DFT results

bare zinc-blende ZnS(110), surface Zn atom (bonded to 3 S, and to N of the adsorbate; 0.2 Å below the adsorbate-free surface's top heavy atom) beside intact adsorbed pyridine, coverage 0.82 per nm² / r2SCAN+rVV10 / min. Zn-S bond distance 2.30 angstrom / largest bond length d(Zn–S) 2.34 angstrom / substrate–adsorbate bond distance d(Zn–N) 2.07 angstrom